Relaxed structures from a DFT study of these cases:
- N on O's site with added H near the interface of amorphous SiO2 on amorphous InGaZnO4
- N on O's site near the interface of amorphous SiO2 on amorphous InGaZnO4

They can include metastable forms and reference structures, such as a clean host or a free molecule. Learned potentials proposed many of the starting structures, and made any amorphous part.

A periodic cell (Ga20In20NO149Si35Zn20, charge +5), relaxed in r2SCAN:
245
Lattice="11 0 0 0 11 0 0 0 26.3236" pbc="T T T"
Si 9.352 9.966 0.066
Zn 8.764 1.942 0.226
O 7.693 9.986 0.227
O 6.733 1.819 0.289
Zn 0.602 5.709 0.376
O 4.553 10.248 0.351
O 9.939 0.44 0.473
Ga 6.216 0.087 0.638
O 1.945 2.367 0.602
O 4.662 3.647 0.565
O 1.667 7.377 0.564
O 1.833 10.249 0.65
In 5.488 5.749 0.946
O 9.706 5.74 1.15
O 6.838 7.344 1.09
O 10.053 8.898 1.077
In 0.799 0.857 1.485
Zn 3.017 3.658 1.756
Ga 0.938 8.692 1.81
O 9.24 2.9 1.864
In 8.788 7.411 1.926
O 1.177 4.695 2.06
O 6.09 10.999 2.447
Zn 4.478 9.643 2.49
Ga 10.655 3.744 2.603
O 4.279 5.522 2.609
O 2.58 8.631 2.822
Zn 7.893 2.319 3.025
O 0.555 10.385 2.992
O 10.905 7.512 3.1
O 3.494 0.128 3.312
O 0.598 2.18 3.277
O 3.531 2.992 3.541
O 6.213 2.958 3.469
Zn 3.637 7.144 3.538
Zn 0.841 5.912 3.623
O 8.162 8.521 3.624
Zn 7.362 10.255 3.696
Ga 5.344 4.551 3.787
O 6.904 5.658 3.845
In 4.992 1.349 4.006
O 5.095 8.383 4.024
Ga 2.142 10.128 4.02
O 8.529 0.843 4.113
O 10.266 4.537 4.265
Ga 2.12 2.409 4.508
In 10.575 0.701 4.561
Zn 6.742 7.455 4.697
O 2.334 6.272 4.818
In 9.903 8.252 4.819
In 8.367 4.92 5.098
O 6.173 10.958 5.165
O 1.741 0.762 5.27
O 4.768 4.905 5.528
O 2.582 9.173 5.589
O 10.831 9.908 5.559
Zn 4.984 9.446 5.71
O 1.678 3.679 5.796
O 8.614 6.896 5.833
O 4.664 2.075 6.091
Ga 1.897 7.581 6.144
In 7.721 1.036 6.226
O 7.361 3.262 6.158
Zn 10.805 3.552 6.195
Ga 2.993 4.968 6.174
O 9.916 1.767 6.339
O 0.121 7.359 6.378
Ga 5.487 3.626 6.692
O 6.097 7.993 6.691
O 8.289 9.94 6.783
O 9.432 4.683 7.061
In 2.061 10.63 7.095
O 2.951 6.568 7.318
Zn 10.038 10.177 7.292
Ga 9.811 6.523 7.431
O 4.267 10.211 7.389
Ga 4.67 0.994 7.611
Zn 4.77 7.127 7.75
O 3.649 4.041 7.757
Ga 7.407 8.681 7.822
O 6.464 1.179 8.003
Ga 8.047 3.782 7.994
O 6.291 4.42 8.198
O 2.907 1.255 8.263
O 0.363 10.998 8.277
Zn 10.403 1.673 8.365
O 2.104 8.908 8.545
Ga 2.41 2.977 8.626
O 8.486 7.322 8.576
O 0.582 3.243 8.686
O 0.11 6.1 8.767
O 8.645 2.279 8.867
In 1.925 6.929 9.349
O 7.364 9.687 9.418
Zn 4.799 4.508 9.478
O 4.989 7.846 9.493
In 4.01 9.601 9.519
Ga 6.747 0.432 9.7
Ga 10.757 4.552 9.764
O 8.842 4.715 9.814
O 4.927 0.418 10.026
Zn 0.97 9.804 9.965
O 3.508 5.834 10.207
Ga 8.065 6.392 10.208
O 3.228 3.141 10.309
O 10.397 10.646 10.668
O 5.971 3.279 10.772
In 8.178 2.907 10.901
O 6.446 6.013 10.868
In 8.821 9.389 10.901
O 2.619 10.291 10.976
O 1.289 8.045 11.076
O 7.69 0.883 11.217
In 3.28 1.257 11.16
O 0.751 5.065 11.22
Ga 4.844 6.829 11.242
O 9.17 7.312 11.395
O 10.1 2.769 11.478
Zn 2.753 4.544 11.578
Ga 10.672 1.047 11.856
N 5.655 3.339 12.016
O 1.378 1.665 12.111
O 4.574 8.522 12.16
In 0.205 6.828 12.379
O 7.721 9.311 12.597
O 6.649 3.337 12.74
O 4.213 5.805 12.746
In 2.534 8.995 12.717
Zn 0.286 3.83 12.821
Zn 7.834 0.397 13.203
O 3.659 0.973 13.166
Ga 6.007 8.978 13.2
O 9.851 0.08 13.268
Zn 8.543 7.684 13.431
O 2.184 4.412 13.467
O 10.357 8.43 13.547
O 10.195 5.397 13.572
O 2.059 7.099 13.591
O 6.017 10.767 13.644
Si 3.031 5.775 13.875
O 1.239 10.256 13.892
Si 10.653 9.907 14.124
In 1.771 1.419 14.18
O 10.893 2.499 14.21
O 6.625 7.568 14.208
Si 4.726 0.5 14.283
O 8.154 1.943 14.46
O 3.915 10.196 14.941
O 5.13 1.765 15.117
Si 9.573 2.439 15.133
O 6.449 5.08 15.165
Si 9.802 5.399 15.151
In 6.566 3.119 15.297
O 8.645 6.559 15.277
O 3.566 5.752 15.406
Si 6.977 6.541 15.44
O 9.145 3.963 15.576
O 10.122 10.001 15.645
O 2.343 1.827 16.025
O 0.085 5.684 16.059
O 9.929 1.522 16.398
Si 4.039 9.903 16.563
Si 9.579 10.992 16.811
O 4.627 3.826 16.902
Si 3.671 5.17 16.918
O 6.596 7.188 16.856
O 4.225 8.36 16.888
O 5.439 10.614 16.9
O 7.973 10.885 16.919
O 2.776 10.544 17.306
Si 2.53 1.158 17.462
O 6.417 1.992 17.506
O 2.178 4.85 17.462
Si 0.665 5.448 17.558
Si 6.632 0.343 17.668
Si 5.292 7.503 17.775
O 4.457 6.13 17.974
Si 5.034 2.755 18.057
O 10.284 10.691 18.216
O 3.847 1.714 18.251
O 10.668 4.446 18.348
O 0.692 6.904 18.259
O 1.286 1.419 18.421
O 5.857 8.276 19.093
Si 10.998 0.813 19.155
O 6.569 10.886 19.212
O 9.968 2.046 19.368
O 5.455 3.477 19.416
Si 10.377 3.577 19.688
Si 1.153 7.371 19.728
O 2.663 7.972 19.686
Si 5.872 9.648 20.009
O 4.309 9.92 20.32
O 0.189 8.509 20.355
O 0.429 0.144 20.54
O 3.196 4.368 20.469
O 0.736 3.523 20.567
O 9.149 4.207 20.56
Si 4.759 4.092 20.726
O 1.151 6.086 20.707
Si 3.336 8.78 20.923
Si 1.742 4.645 21.105
O 5.476 5.514 21.054
Si 0.643 9.752 21.303
O 6.578 9.547 21.459
O 2.179 9.521 21.76
O 4.109 7.709 21.877
O 4.927 3.069 21.966
Si 8.802 3.978 22.116
Si 5.043 6.468 22.281
O 7.527 3.03 22.38
O 1.857 4.631 22.723
O 10.806 9.828 22.662
O 6.032 0.849 22.756
O 10.152 3.415 22.823
O 8.872 8.06 22.783
Si 6.1 2.447 22.88
O 8.509 5.398 22.875
Si 6.698 10.38 22.863
O 6.392 7.04 22.956
O 8.295 10.623 23.087
Si 7.959 6.846 23.281
Si 9.415 9.495 23.332
O 4.313 5.505 23.387
Si 2.889 4.937 23.906
O 6.059 9.633 24.153
O 5.798 2.89 24.43
Si 10.559 3.354 24.375
O 0.692 2.22 24.636
O 2.97 3.54 24.758
O 2.354 6.156 24.861
O 7.963 6.882 24.925
O 9.701 9.442 24.926
O 2.934 0.772 25.1
O 9.108 3.064 25.108
O 10.892 4.798 25.096
O 2.903 8.94 25.059
Si 2.182 2.226 25.294
In 6.386 8.261 25.574
In 8.79 5.115 25.726
Si 2.851 7.447 25.721
Si 3.063 10.339 25.891
Si 5.941 3.161 26.003
O 4.43 7.185 26.142
O 6.896 4.47 26.305

A periodic cell (Ga20In20NO149Si35Zn20, charge +4, net moment 1 μB), relaxed in r2SCAN:
245
Lattice="11 0 0 0 11 0 0 0 26.3236" pbc="T T T"
Si 9.333 9.946 0.081
O 6.699 1.806 0.244
Zn 8.741 1.908 0.171
Zn 0.634 5.709 0.347
O 7.675 9.981 0.251
O 4.53 10.245 0.305
O 9.929 0.423 0.454
O 4.635 3.652 0.53
Ga 6.175 0.082 0.623
O 1.945 2.365 0.561
O 1.667 7.394 0.559
O 1.814 10.249 0.614
In 5.487 5.741 0.954
O 6.888 7.293 1.099
O 10.032 8.871 1.079
O 9.732 5.701 1.163
In 0.804 0.87 1.461
O 9.167 2.919 1.78
Zn 2.986 3.673 1.757
Ga 0.915 8.692 1.826
O 1.185 4.708 2.015
In 8.827 7.369 2.007
O 6.029 10.978 2.423
Ga 10.574 3.827 2.479
Zn 4.439 9.629 2.517
O 4.292 5.522 2.62
O 2.551 8.627 2.837
O 0.534 10.399 2.943
Zn 7.824 2.339 2.951
O 10.879 7.542 3.131
O 0.507 2.218 3.22
O 3.436 0.122 3.272
O 6.141 2.958 3.429
O 3.421 2.996 3.548
Zn 3.601 7.13 3.556
Zn 0.78 5.901 3.661
O 8.146 8.505 3.668
Zn 7.307 10.229 3.666
Ga 5.37 4.587 3.813
O 6.94 5.631 3.913
O 8.467 0.845 4.008
In 4.893 1.372 3.986
O 5.083 8.349 4.026
Ga 2.086 10.147 4.034
O 10.214 4.67 4.076
In 10.51 0.713 4.462
Ga 1.979 2.474 4.503
Zn 6.746 7.424 4.739
O 2.307 6.246 4.83
In 9.88 8.276 4.906
In 8.458 4.868 5.136
O 6.104 10.968 5.112
O 1.702 0.793 5.246
O 4.723 4.899 5.535
O 10.89 9.94 5.5
O 2.587 9.177 5.58
Zn 4.978 9.424 5.703
O 1.552 3.671 5.869
O 8.668 6.837 5.874
In 7.664 1.036 6.132
O 4.651 2.108 6.061
O 7.371 3.255 6.154
Ga 2.941 4.934 6.202
Ga 1.92 7.579 6.159
O 9.825 1.574 6.34
O 0.149 7.375 6.428
O 8.321 9.91 6.608
Ga 5.512 3.636 6.664
O 6.142 8.003 6.691
Zn 10.849 3.207 6.753
O 9.456 4.593 7.12
Zn 10.001 10.525 7.139
In 2.028 10.624 7.079
O 2.992 6.566 7.321
O 4.274 10.214 7.363
Ga 9.866 6.464 7.451
Ga 4.661 0.999 7.552
O 3.577 4.005 7.775
Zn 4.827 7.111 7.762
Ga 7.512 8.71 7.767
O 6.453 1.218 7.919
Ga 8.025 3.755 8.058
O 2.912 1.229 8.231
O 6.282 4.473 8.159
O 0.359 10.998 8.303
O 8.535 7.324 8.547
O 2.142 8.906 8.535
Ga 2.361 2.913 8.647
O 0.495 3.108 8.762
O 0.17 5.99 8.774
O 8.556 2.258 9.01
Zn 10.32 1.439 9.17
In 1.946 6.934 9.347
O 7.558 9.835 9.295
Zn 4.754 4.406 9.45
O 5.063 7.88 9.487
In 4.045 9.63 9.486
Ga 6.833 0.56 9.631
Ga 10.738 4.506 9.869
O 8.832 4.752 9.882
Zn 1.007 9.888 9.948
O 5.019 0.414 10.012
O 3.578 5.851 10.19
Ga 8.154 6.501 10.217
O 3.14 3.136 10.318
O 5.927 3.214 10.592
O 10.477 10.975 10.67
In 8.887 9.63 10.905
O 2.657 10.397 10.915
In 8.066 3 11.068
O 6.624 6.227 11.091
O 1.32 8.137 11.055
O 7.76 0.856 11.226
In 3.487 1.317 11.243
O 0.812 5.103 11.245
Ga 4.914 6.847 11.217
O 9.314 7.479 11.321
O 10.105 2.847 11.416
Zn 2.832 4.579 11.6
N 5.424 3.003 11.844
Ga 10.726 1.215 12.107
O 4.591 8.545 12.149
O 1.489 1.772 12.218
In 0.266 6.896 12.366
O 7.708 9.323 12.517
O 6.474 3.071 12.677
O 4.243 5.83 12.738
In 2.589 9.118 12.676
Zn 0.388 3.893 12.882
Zn 7.776 0.395 13.194
O 3.642 0.578 13.183
Ga 6.045 8.919 13.173
O 9.806 10.994 13.241
Zn 8.553 7.669 13.283
O 2.225 4.481 13.513
O 10.237 5.441 13.547
O 2.118 7.187 13.568
O 10.354 8.385 13.619
Si 3.07 5.858 13.875
O 1.207 10.261 13.889
O 6.076 10.636 13.864
O 10.808 2.377 14.068
O 6.719 7.507 14.137
Si 10.634 9.875 14.147
In 1.834 1.356 14.233
Si 4.714 0.326 14.377
O 8.113 1.965 14.423
In 6.374 3.129 14.916
O 4.982 1.706 15.096
Si 9.533 2.439 15.093
Si 9.856 5.427 15.133
O 3.88 10.084 15.087
O 6.501 5.064 15.214
O 8.695 6.553 15.325
O 3.62 5.83 15.409
Si 7.038 6.532 15.422
O 9.25 3.973 15.524
O 10.136 10.005 15.672
O 0.156 5.705 16.027
O 2.204 1.82 16.101
O 9.91 1.53 16.36
Si 4.009 9.865 16.709
Si 9.563 0.009 16.808
O 4.613 3.797 16.821
O 6.59 7.252 16.787
Si 3.725 5.181 16.897
O 7.961 10.878 16.904
O 5.415 10.588 16.991
O 4.179 8.337 17.089
O 2.743 10.551 17.407
Si 2.495 1.164 17.533
O 6.399 1.949 17.534
O 2.227 4.896 17.456
Si 0.706 5.473 17.533
Si 6.64 0.331 17.699
Si 5.349 7.47 17.812
Si 5.044 2.759 18.006
O 4.566 6.063 17.979
O 3.827 1.754 18.249
O 0.699 6.927 18.243
O 10.262 10.729 18.221
O 10.708 4.464 18.321
O 1.289 1.417 18.541
O 5.961 8.205 19.135
Si 10.949 0.832 19.195
O 6.655 10.831 19.235
O 9.938 2.087 19.353
O 5.432 3.53 19.354
Si 10.38 3.611 19.662
Si 1.154 7.38 19.717
O 2.672 7.955 19.683
Si 5.938 9.6 20.017
O 0.202 8.527 20.342
O 4.362 9.88 20.262
O 9.156 4.253 20.53
O 3.187 4.382 20.478
O 0.291 0.157 20.605
O 0.729 3.536 20.558
Si 4.758 4.104 20.69
O 1.131 6.093 20.692
Si 3.353 8.791 20.895
O 5.465 5.527 21.042
Si 1.73 4.658 21.102
Si 0.637 9.76 21.311
O 6.591 9.522 21.49
O 2.204 9.595 21.688
O 4.947 3.056 21.91
O 4.096 7.723 21.88
Si 8.801 3.995 22.082
O 7.537 3.027 22.332
Si 5.031 6.475 22.273
O 1.831 4.664 22.721
O 10.858 9.742 22.709
O 6.064 0.847 22.759
Si 6.112 2.451 22.848
O 10.148 3.433 22.792
O 8.487 5.403 22.839
O 8.858 8.053 22.779
Si 6.74 10.381 22.873
O 6.376 7.039 22.958
O 8.346 10.629 23.05
Si 7.943 6.84 23.277
Si 9.429 9.472 23.338
O 4.297 5.504 23.367
Si 2.881 4.933 23.899
O 6.132 9.635 24.174
Si 10.543 3.363 24.349
O 5.8 2.917 24.389
O 0.677 2.226 24.601
O 2.968 3.516 24.708
O 2.369 6.131 24.893
O 7.962 6.857 24.918
O 9.66 9.414 24.937
O 2.897 8.924 25.031
O 2.908 0.757 25.05
O 9.092 3.062 25.072
O 10.875 4.801 25.079
Si 2.169 2.214 25.258
In 6.423 8.257 25.61
Si 2.86 7.448 25.73
In 8.782 5.101 25.753
Si 3.043 10.332 25.86
Si 5.917 3.162 25.973
O 4.441 7.197 26.154
O 6.881 4.46 26.294

A periodic cell (Ga20In20NO149Si35Zn20, charge +5), relaxed in r2SCAN:
245
Lattice="11 0 0 0 11 0 0 0 26.3236" pbc="T T T"
Si 9.326 9.937 0.072
Zn 8.735 1.897 0.158
O 7.667 9.97 0.247
O 6.697 1.8 0.261
Zn 0.652 5.697 0.328
O 4.516 10.244 0.325
O 9.92 0.413 0.446
O 4.639 3.651 0.546
Ga 6.172 0.072 0.623
O 1.945 2.361 0.559
O 1.67 7.39 0.563
O 1.802 10.246 0.614
In 5.489 5.74 0.954
O 6.897 7.285 1.092
O 10.028 8.861 1.071
O 9.738 5.661 1.181
In 0.786 0.876 1.449
O 9.17 2.884 1.783
Zn 2.984 3.661 1.751
Ga 0.912 8.699 1.807
O 1.188 4.701 2.008
In 8.832 7.356 1.993
O 6.027 10.984 2.428
Ga 10.55 3.851 2.452
Zn 4.42 9.641 2.493
O 4.293 5.526 2.623
O 2.54 8.634 2.836
Zn 7.815 2.322 2.941
O 0.524 10.407 2.939
O 10.876 7.538 3.123
O 0.502 2.225 3.218
O 3.43 0.127 3.283
O 6.149 2.952 3.468
Zn 3.597 7.137 3.53
O 3.431 3.003 3.558
Zn 0.785 5.896 3.63
O 8.14 8.496 3.663
Zn 7.302 10.222 3.657
Ga 5.355 4.578 3.814
O 6.925 5.628 3.919
O 8.457 0.839 4.027
In 4.894 1.366 3.993
O 5.073 8.357 4.018
Ga 2.074 10.151 4.027
O 10.212 4.667 4.074
In 10.503 0.72 4.452
Ga 1.97 2.472 4.483
Zn 6.727 7.428 4.711
O 2.302 6.246 4.815
In 9.877 8.266 4.887
In 8.453 4.87 5.12
O 6.102 10.961 5.122
O 1.694 0.798 5.254
O 4.724 4.892 5.548
O 10.875 9.938 5.482
O 2.582 9.183 5.579
Zn 4.966 9.429 5.689
O 1.553 3.669 5.859
O 8.663 6.835 5.882
In 7.662 1.012 6.141
O 4.647 2.085 6.096
Ga 1.905 7.58 6.128
O 7.364 3.247 6.166
Ga 2.93 4.939 6.178
O 9.826 1.567 6.361
O 0.14 7.392 6.432
Zn 10.849 3.214 6.716
Ga 5.501 3.618 6.665
O 6.137 8.006 6.687
O 8.314 9.913 6.654
O 9.45 4.587 7.116
Zn 10.017 10.503 7.129
In 2.042 10.632 7.072
O 2.973 6.575 7.306
Ga 9.85 6.466 7.434
O 4.272 10.206 7.373
Ga 4.675 0.984 7.588
Zn 4.785 7.158 7.726
O 3.551 4.021 7.767
Ga 7.496 8.7 7.779
O 6.469 1.186 7.962
Ga 8.025 3.705 8.013
O 6.261 4.36 8.22
O 2.918 1.216 8.288
O 0.375 10.978 8.305
O 2.144 8.907 8.542
Ga 2.366 2.917 8.639
O 8.532 7.324 8.569
O 0.508 3.103 8.755
O 0.159 5.996 8.753
O 8.585 2.25 9.004
Zn 10.332 1.42 9.103
In 1.927 6.938 9.321
O 7.53 9.796 9.348
Zn 4.701 4.462 9.41
O 5.06 7.866 9.478
In 4.037 9.61 9.489
Ga 6.814 0.506 9.674
Ga 10.751 4.512 9.828
O 8.849 4.738 9.881
Zn 0.978 9.847 9.94
O 4.986 0.415 10.027
O 3.543 5.863 10.193
Ga 8.127 6.458 10.21
O 3.205 3.138 10.313
O 10.411 10.916 10.645
O 5.934 3.408 10.824
In 8.911 9.486 10.886
O 2.628 10.316 10.94
In 8.147 3.001 11.02
O 6.58 6.165 11.044
O 1.274 8.099 11.05
In 3.342 1.254 11.155
O 0.802 5.075 11.232
Ga 4.896 6.849 11.21
O 7.639 0.967 11.278
O 10.138 2.81 11.43
O 9.282 7.399 11.352
Zn 2.799 4.575 11.584
Ga 10.709 1.152 12.067
N 5.603 3.405 12.057
O 1.455 1.715 12.169
O 4.586 8.533 12.152
In 0.246 6.851 12.369
O 7.721 9.318 12.513
O 4.236 5.815 12.725
In 2.561 9.039 12.687
O 6.594 3.378 12.794
Zn 0.369 3.864 12.862
O 3.699 0.782 13.136
Zn 7.804 0.38 13.204
Ga 6.044 8.927 13.171
Zn 8.56 7.674 13.343
O 9.818 10.997 13.257
O 2.225 4.434 13.494
O 10.233 5.404 13.554
O 2.099 7.13 13.566
O 10.37 8.39 13.597
O 6.076 10.66 13.808
Si 3.069 5.809 13.87
O 1.228 10.259 13.879
O 10.846 2.383 14.089
In 1.857 1.381 14.207
O 6.705 7.516 14.153
Si 10.656 9.873 14.151
Si 4.745 0.415 14.317
O 8.133 1.949 14.454
O 3.875 10.175 15.004
O 5.068 1.76 15.061
Si 9.571 2.422 15.101
Si 9.854 5.406 15.14
O 6.505 5.067 15.223
In 6.516 3.1 15.303
O 8.698 6.549 15.303
O 3.616 5.794 15.4
Si 7.039 6.537 15.436
O 9.233 3.954 15.544
O 10.143 9.99 15.673
O 0.151 5.689 16.032
O 2.269 1.839 16.073
O 9.95 1.516 16.367
Si 4.026 9.9 16.623
O 6.62 7.253 16.809
Si 9.585 10.998 16.816
O 4.632 3.817 16.872
Si 3.716 5.193 16.907
O 5.43 10.629 16.918
O 7.976 10.906 16.905
O 4.221 8.365 16.964
O 2.763 10.553 17.355
Si 2.511 1.163 17.505
O 6.407 1.996 17.49
O 2.224 4.891 17.462
Si 0.701 5.469 17.544
Si 6.639 0.348 17.672
Si 5.343 7.51 17.781
O 4.543 6.114 17.963
Si 5.031 2.766 18.054
O 0.7 6.927 18.241
O 10.274 10.71 18.228
O 3.84 1.733 18.256
O 10.703 4.458 18.323
O 1.291 1.413 18.492
O 5.924 8.27 19.099
Si 10.972 0.825 19.188
O 6.599 10.89 19.213
O 9.955 2.074 19.349
O 5.452 3.502 19.401
Si 10.384 3.601 19.666
Si 1.158 7.386 19.715
O 2.672 7.974 19.674
Si 5.905 9.646 20.01
O 0.2 8.527 20.343
O 4.334 9.913 20.279
O 9.151 4.233 20.525
O 3.196 4.378 20.474
O 0.346 0.158 20.59
O 0.737 3.535 20.555
Si 4.76 4.103 20.724
O 1.146 6.095 20.685
Si 3.348 8.795 20.901
Si 1.738 4.659 21.101
O 5.475 5.524 21.054
Si 0.64 9.757 21.315
O 6.585 9.552 21.468
O 2.196 9.566 21.718
O 4.932 3.061 21.947
O 4.112 7.726 21.866
Si 8.797 3.985 22.08
O 7.529 3.024 22.336
Si 5.038 6.481 22.279
O 1.839 4.663 22.719
O 10.839 9.768 22.698
O 6.049 0.849 22.772
O 10.146 3.425 22.788
O 8.489 5.399 22.827
O 8.857 8.054 22.768
Si 6.109 2.45 22.868
Si 6.725 10.383 22.873
O 6.382 7.043 22.969
O 8.329 10.629 23.058
Si 7.953 6.836 23.272
Si 9.418 9.475 23.332
O 4.297 5.515 23.373
Si 2.885 4.93 23.901
O 6.113 9.626 24.167
Si 10.544 3.356 24.343
O 5.808 2.918 24.409
O 0.679 2.223 24.599
O 2.974 3.513 24.709
O 2.369 6.121 24.905
O 7.979 6.849 24.915
O 9.654 9.404 24.93
O 2.897 8.92 25.035
O 2.909 0.752 25.052
O 9.093 3.057 25.069
O 10.873 4.796 25.073
Si 2.171 2.211 25.254
In 6.43 8.243 25.594
Si 2.863 7.444 25.732
In 8.785 5.092 25.751
Si 3.035 10.328 25.862
Si 5.921 3.158 25.991
O 4.445 7.195 26.157
O 6.89 4.452 26.316

A periodic cell (Ga20In20NO149Si35Zn20, charge +3), relaxed in r2SCAN:
245
Lattice="11 0 0 0 11 0 0 0 26.3236" pbc="T T T"
Si 9.337 9.962 0.07
Zn 8.745 1.924 0.201
O 7.676 10.001 0.216
O 6.705 1.818 0.252
O 4.552 10.253 0.271
O 9.937 0.435 0.444
Zn 0.62 5.716 0.359
O 4.633 3.65 0.529
O 1.654 7.403 0.538
Ga 6.184 0.097 0.638
O 1.957 2.371 0.56
O 1.83 10.262 0.6
In 5.487 5.752 0.971
O 9.728 5.728 1.141
O 6.875 7.314 1.095
O 10.024 8.881 1.065
In 0.819 0.869 1.468
O 9.155 2.942 1.797
Zn 2.989 3.691 1.768
Ga 0.904 8.691 1.826
O 1.18 4.704 2.007
In 8.818 7.378 2.001
O 6.031 10.964 2.43
Ga 10.59 3.8 2.504
Zn 4.444 9.619 2.517
O 4.263 5.503 2.61
O 2.546 8.623 2.819
O 0.531 10.39 2.938
Zn 7.837 2.349 2.999
O 10.873 7.539 3.113
O 3.427 0.124 3.241
O 0.512 2.204 3.224
O 6.133 2.946 3.435
Zn 3.59 7.124 3.542
O 3.428 2.996 3.555
Zn 0.771 5.9 3.654
O 8.134 8.5 3.666
Zn 7.309 10.231 3.687
Ga 5.346 4.569 3.812
O 6.914 5.627 3.885
O 8.468 0.841 4.036
In 4.89 1.357 3.995
O 5.072 8.341 4
Ga 2.091 10.141 4.022
O 10.221 4.669 4.084
In 10.511 0.703 4.49
Ga 1.986 2.461 4.505
Zn 6.724 7.415 4.716
O 2.301 6.242 4.814
In 9.869 8.257 4.893
In 8.439 4.867 5.113
O 6.092 10.954 5.128
O 1.71 0.777 5.244
O 4.716 4.886 5.544
O 10.895 9.914 5.495
O 2.608 9.165 5.566
Zn 4.952 9.408 5.693
O 1.545 3.662 5.859
O 8.64 6.833 5.886
O 4.618 2.083 6.079
Ga 1.908 7.574 6.141
In 7.661 1.001 6.171
O 7.347 3.24 6.165
Ga 2.921 4.932 6.182
O 9.829 1.549 6.391
O 0.137 7.356 6.413
O 8.303 9.886 6.629
Zn 10.834 3.221 6.719
Ga 5.486 3.609 6.669
O 6.11 7.978 6.666
O 9.436 4.59 7.116
Zn 10.011 10.425 7.15
In 2.043 10.61 7.073
O 2.968 6.553 7.312
Ga 9.834 6.468 7.441
O 4.277 10.201 7.377
Ga 4.653 0.986 7.578
Zn 4.809 7.078 7.74
O 3.54 3.999 7.765
Ga 7.455 8.691 7.761
O 6.437 1.222 7.973
Ga 8.007 3.71 8.012
O 6.242 4.385 8.22
O 2.904 1.206 8.289
O 0.377 10.945 8.301
O 2.15 8.892 8.543
Ga 2.342 2.903 8.641
O 8.513 7.338 8.59
O 0.485 3.099 8.765
O 0.14 6.007 8.766
Zn 10.303 1.397 9.027
O 8.571 2.254 9.005
In 1.927 6.928 9.323
O 7.452 9.799 9.313
Zn 4.667 4.445 9.404
O 5.063 7.821 9.484
In 4.047 9.581 9.484
Ga 6.785 0.515 9.68
Ga 10.739 4.519 9.822
O 8.832 4.73 9.876
Zn 0.965 9.83 9.942
O 4.964 0.394 10.048
O 3.529 5.84 10.226
Ga 8.102 6.434 10.215
O 3.186 3.122 10.315
O 10.376 10.927 10.617
In 8.937 9.388 10.731
O 5.907 3.465 10.856
In 8.133 3.014 11.018
O 2.622 10.291 10.957
O 6.601 6.202 11.142
O 1.262 8.08 11.063
In 3.323 1.232 11.15
O 0.776 5.053 11.25
Ga 4.889 6.829 11.22
O 7.573 1.023 11.28
O 9.293 7.332 11.366
O 10.097 2.822 11.53
Zn 2.765 4.548 11.584
Ga 10.695 1.131 12.012
N 5.582 3.452 12.082
O 1.435 1.689 12.171
O 4.585 8.519 12.16
In 0.23 6.829 12.378
O 7.746 9.352 12.411
In 2.543 8.992 12.67
O 6.591 3.415 12.812
O 4.239 5.817 12.758
Zn 0.331 3.854 12.876
Zn 7.842 0.37 13.138
Ga 6.082 8.95 13.098
O 3.743 0.928 13.162
O 9.859 0.036 13.299
Zn 8.568 7.708 13.265
O 2.219 4.413 13.496
O 10.198 5.404 13.587
O 2.076 7.102 13.588
O 10.368 8.398 13.61
O 6.088 10.675 13.759
Si 3.056 5.788 13.874
O 1.258 10.242 13.911
In 1.853 1.385 14.201
O 10.906 2.441 14.199
O 6.785 7.583 14.151
Si 10.675 9.879 14.157
Si 4.787 0.459 14.305
O 8.169 1.952 14.424
O 3.901 10.234 15.001
O 5.181 1.738 15.135
Si 9.58 2.426 15.122
In 6.566 3.163 15.183
O 6.479 5.133 15.223
Si 9.835 5.399 15.171
O 3.587 5.774 15.412
Si 7.063 6.587 15.435
O 8.714 6.552 15.404
O 9.184 3.952 15.575
O 10.167 9.992 15.688
O 0.161 5.635 16.04
O 2.325 1.854 16.061
O 9.912 1.52 16.405
Si 4.026 9.92 16.607
O 6.598 7.307 16.794
Si 9.585 10.988 16.821
O 4.652 3.816 16.874
Si 3.721 5.176 16.91
O 4.181 8.374 16.941
O 7.981 10.86 16.927
O 5.435 10.6 16.968
O 2.765 10.568 17.353
Si 2.532 1.182 17.493
O 6.438 1.976 17.53
O 2.236 4.868 17.494
Si 0.713 5.444 17.548
Si 6.651 0.339 17.685
Si 5.314 7.53 17.756
Si 5.063 2.755 18.038
O 4.538 6.123 17.953
O 0.708 6.914 18.228
O 10.286 10.708 18.235
O 3.855 1.74 18.263
O 10.709 4.451 18.345
O 1.295 1.438 18.466
O 5.886 8.274 19.09
Si 10.995 0.827 19.175
O 6.618 10.882 19.232
O 9.968 2.063 19.375
O 5.468 3.502 19.39
Si 10.39 3.593 19.684
Si 1.167 7.383 19.697
O 2.677 7.982 19.658
Si 5.902 9.643 20.006
O 0.205 8.52 20.329
O 4.333 9.921 20.299
O 9.157 4.229 20.539
O 3.203 4.366 20.461
O 0.402 0.153 20.567
O 0.743 3.532 20.571
Si 4.769 4.09 20.709
O 1.163 6.093 20.668
Si 3.353 8.786 20.897
O 5.479 5.513 21.037
Si 1.752 4.658 21.096
Si 0.649 9.75 21.301
O 6.592 9.534 21.456
O 2.196 9.537 21.726
O 4.109 7.705 21.849
O 4.936 3.049 21.932
Si 8.8 3.989 22.096
O 7.528 3.03 22.34
Si 5.048 6.468 22.265
O 6.056 0.841 22.748
O 1.854 4.676 22.708
O 10.832 9.781 22.672
O 10.146 3.424 22.8
O 8.496 5.407 22.834
O 8.873 8.054 22.773
Si 6.108 2.443 22.864
O 6.395 7.043 22.92
Si 6.728 10.372 22.857
O 8.33 10.627 23.04
Si 7.952 6.846 23.277
Si 9.424 9.482 23.331
O 4.316 5.504 23.362
Si 2.892 4.945 23.898
O 6.114 9.6 24.131
O 5.798 2.903 24.399
Si 10.546 3.366 24.36
O 0.688 2.235 24.598
O 2.972 3.53 24.704
O 2.373 6.157 24.861
O 7.952 6.867 24.912
O 9.677 9.435 24.922
O 2.921 0.772 25.035
O 2.903 8.936 25.018
O 9.098 3.064 25.082
O 10.88 4.811 25.068
Si 2.178 2.225 25.262
In 6.401 8.277 25.62
Si 2.855 7.461 25.722
In 8.778 5.109 25.755
Si 3.055 10.345 25.849
Si 5.917 3.167 25.983
O 4.431 7.199 26.152
O 6.872 4.475 26.277
